| Compound | Case | Functional | Remark | Result |
|---|---|---|---|---|
| decomposition of surface-bound CH2CHCHCH2 to surface-bound CH2CHCHCH and hydrogen adatom on Rh(100) | - | rev-vdW-DF2 | this method missed its lab check | reaction barrier measured from the adsorbed reactant 0.51 eV; transition-state energy relative to the gas-phase reactant -2.21 eV |
| dissociation of adsorbed (CH3)2NNH2 into adsorbed N(CH3)2 and adsorbed NH2 on Ru(0001) bearing 0.6 p-cymene molecules per nm² | 1.59 nm² cell, cymene: p-cymene | rev-vdW-DF2 | this method missed its lab check on clean surfaces' barriers | reaction barrier measured from the adsorbed reactant 0.35 eV |